Calculated properties

MACE-MPA-0 (machine-learned potential) run on SnPbGeSiO8 (Pmmm) finished: Debye temperature Θ_D from the average sound velocity = 519.5 K